{"formula": "Ti3CrN4", "sg": "Pmmm", "case": "neutral Cr-on-Ti antisite (site 1 of 2), 32-atom cell, from the pure elements", "xc": "PET-OMat-S (machine-learned potential)", "formation energy E_f [eV]": 2.67}
{"formula": "Ag₂GeS₂Te", "sg": "Imm2", "case": "(100)-oriented surface, 4.1 Å thick layer", "xc": "DFT-HSE06", "EA [eV]": 3.50}